Crystal	Symmetry	Case	Theory	Result
SnKFI2	P2_1/m	point defect Te(I) (5-fold site), substitution level 1/12	HSE06+D3(BJ)	calculated largest gap near E_F 2.259 eV; calculated gap between the highest occupied and lowest unoccupied levels 0.658 eV; total magnetization of the cell 1 Bohr magnetons; largest on-site spin moment 0.285 Bohr magnetons
CdRb4Cl6	R-3c	point defect Cs(Rb) (8-fold site), substitution level 1/16	HLE16	calculated largest gap near E_F 5.382 eV; calculated gap between the highest occupied and lowest unoccupied levels 5.382 eV
BaNaBO3	C2/m	point defect S(O) (site 1 of 2), substitution level 1/24	HSE06 hybrid DFT	calculated largest gap near E_F 5.027 eV; calculated gap between the highest occupied and lowest unoccupied levels 5.027 eV
Lu3TaO7	C2221	-	HSE06 hybrid DFT	calculated largest gap near E_F 5.115 eV; calculated gap between the highest occupied and lowest unoccupied levels 5.115 eV